Computed values

Formula, Space group, System, Functional, Remark, Result
"bare WC(0001), ending in W", -, "ordered monolayer of the phosphonic acid C4H11O3P (R-PO(OH)2 → RPO3H* + ½ H2, R = butyl)", rev-vdW-DF2, "not checked against measurements; a small difference, which magnifies errors", "ΔE per added molecule (3.42 → 3.90 molecules/nm², ΔE < 0 favorable) -4.0 eV; ΔE per added molecule (3.90 → 4.55 molecules/nm², ΔE < 0 favorable) -4.2 eV"
vacancy of O at the head-to-tail 90° domain wall on (011) in polar orthorhombic (Pca21) Hf0.5Zr0.5O2, -, "a twin that exchanges b and c, by the operation (a,c,b), cations ordered in planes that alternate along a, charge 0, defect at (0.25, 0.75, 0.75) of the non-polar parent's cell, 3-fold O site, one defect per 75 Å² of wall, wall moving with oxygen staying in its cation tetrahedron", r2SCAN+rVV10, not checked against measurements; the wall slides freely from some places, "overall activation energy for the domain wall to cross the defect, easier direction 0.324 eV; overall energy barrier for the domain wall to pass the defect, harder direction 0.324 eV"
the reaction NiCp(NO)* → Ni(NO)* + (Cp)* on Ni/Si-terminated NiSi(111) precovered with 2.6 Si per nm², -, 1.16 nm² cell, harmonic transition-state theory on RPBE//rev-vdW-DF2, "the path may rise further; only an estimate, as no saddle converged; may be too fast, as any rise to the separated fragments isn't counted", log10 of the reaction probability per incident gas molecule at 300 °C -10.8
interstitial O in amorphous InGaZnO4 of low density (5.53 g/cm³), -, "at a site where it rests at charge 0 as a peroxide ion, with O bonded to Zn at 1.98 Å, In at 2.17 Å, and O bonded to Ga at 1.99 Å, Zn at 2.05 Å, In at 2.57 Å", DFT (r2SCAN), "a learned potential made the glass; not checked against measurements, and a related check on crystals missed; a single hole may be bound too weakly; one site in one model", Ec − ε(1-/2-) 0.81 eV; ε(1-/2-) − Ev 0.71 eV
"transfer of a cyclo[CCHCHCHCH] ligand from Ni(cyclo[CCHCHCHCH])(NO)* to the Al-terminated NiAl(100) surface, leaving Ni(NO)*", -, -, harmonic transition-state theory on RPBE//rev-vdW-DF2, "a lower path, on which other bonds change too, may exist", log10 of the backward rate constant in site⁻¹ s⁻¹ at 300 °C and unit coverages 3.0
a-InGaO (In:Ga = 1:5), -, "O atom (neighbours Ga at 1.88 Å (which has 5 O), Ga at 1.91 Å (5 O), In at 2.14 Å (4 O)), pristine, quenched model 7, 1 eV broadening, energies calibrated against the measured ZnO peak", r2SCAN with a full core hole, not checked against measurements; a learned potential made the glass, O K-edge XAS peak cross-section (1st of 2 peaks) 1.39 Mb; O K-edge XAS peak cross-section (peak 2 of 2) 0.43 Mb
a Si dangling bond (backed by two Si and one O) with Sb in place of the Si near the interface of HfO2 on Si(001), -, "0.6 Å into the Si from interface 2, the lower (001) face of Si against HfO2", HISS, one site in one model; not checked against measurements, passivation reaction energy (negative if exothermic) exchanging atoms with rhombohedral Sb and Si (Fermi level at mid-gap of Si) 0.12 eV
molybdenum, #229, "free-standing (111) slab, 1.18 nm thick,, 13 atomic layers thick, top surface covered by an ordered chlorine overlayer at 5.8 atoms nm⁻²", RPBE on rescaled r2SCAN geometries, not checked against measurements, "surface binding energy per adsorbed Cl atom with respect to ½ Cl2 (negative if favourable, not ZPE-corrected) -2.65 eV"